Simulation summary

DFT-PBE run on monoclinic ordered NbAs0.25P0.75 (space group Cm, #8), biaxially strained by +1.6% in the (100) plane finished: volume per atom = 16.7 Å³ per atom